Computed values

crystal, space group, case, theory, remark, C_Q(⁷⁵As) [MHz], net unpaired spin inside the atomic Voronoi polyhedron [electrons]
zinc-blende GaAs, F-43m, "complex of tin at the gallium position and oxygen at the arsenic position, charge +1, spin 1/2, about C3v symmetry, nucleus: As with 4 Ga at 2.45 to 2.46 Å, 6.26 Å from the atom with the most spin, mean of 3 alike", PBEsol on HSE06 geometries, this charge is never the stable one, 7.25, 0.022